Simulation summary

r2SCAN+rVV10 run on wz-Al0.75Sc0.25N with Hf and compensating vacancies on 12.5% and 4.17% of the cation lattice sites, respectively, 0 GPa, one Al28Sc12Hf6N48 quasirandom supercell, lowest of the unconstrained ferroelectric switching paths found, 48 formula units finished: cell volume per cation at the saddle point = 23.00 Å3, c/a ratio at the transition state = 1.376, calculated VBM–CBM gap (at the transition state) = 2.40 eV
r2SCAN+rVV10 run on wurtzite AlN with Sc on 33.3% of the cation sites, (0001) film at +2% biaxial strain, one quasi-random Al32Sc16N48 cell finished: average volume per cation = 23.27 Å3, ratio of lattice constants c/a = 1.460, average internal parameter u = 0.4083, (σxx + σyy)/2 with z along the plane normal, tensile positive = 5.2 GPa
r2SCAN+rVV10 run on Ga:Hf0.5Zr0.5O2 in the antipolar Pbca phase, 6.25 cation% Ga, with compensating V_O on 1.56% of O sites, in-plane lattice fixed to the polar phase's (001) plane at -3% biaxial strain, most stable orientation of this phase, one Hf15Zr15Ga2O63 special quasirandom structure finished: average volume per cation = 32.65 Å3, (σxx + σyy)/2 with z along the plane normal, tensile positive = -3.8 GPa
r2SCAN+rVV10 run on Al0.67Sc0.33N in the sodium chloride structure with Be occupying 12.5% of the cation positions and 4.17% of the N positions left vacant to balance the charge, no applied stress, one SQS realization with cell contents Al26Sc16Be6N46 finished: average volume per cation = 18.88 Å3
r2SCAN+rVV10 run on antipolar o-ZrO2 (Pbca), epitaxially strained to the (001) plane of the polar phase at -2% biaxial strain, in its own lowest-energy orientation finished: average volume per cation = 33.72 Å3, (σxx + σyy)/2 with z along the plane normal, tensile positive = 0.6 GPa
r2SCAN+rVV10 run on polar o-HfO2 with 3.12% of the cations replaced by Mg and 1.56% of the O sites left vacant as compensation, in-plane lattice fixed to the polar phase's (001) plane at 0% biaxial strain, most stable orientation of this phase, one Hf31MgO63 special quasirandom structure finished: average volume per cation = 33.10 Å3, (σxx + σyy)/2 with z along the plane normal, tensile positive = 0.0 GPa
r2SCAN+rVV10 run on wz-AlN:Ca,Hf with 16.7% Ca and 16.7% Hf as percentages of all cation sites, zero pressure, single Al32Ca8Hf8N48 SQS realization, uniform (no nucleation or domain walls) switching through the layered hexagonal structure finished: cell volume per cation at the saddle point = 23.04 Å3, c/a ratio at the transition state = 1.275, calculated VBM–CBM gap (at the transition state) = 1.28 eV
r2SCAN+rVV10 run on Y-doped polar orthorhombic (Pca2_1) Hf0.5Zr0.5O2 with Y on 6.25% of cation sites, compensating vacancies on 1.56% and uncompensated vacancies on 1.56% of the O sites, no applied stress, one SQS realization with cell contents Hf15Zr15Y2O62 finished: average volume per cation = 33.82 Å3, mean polar shift of the anions from ideal fluorite positions = 0.274 Å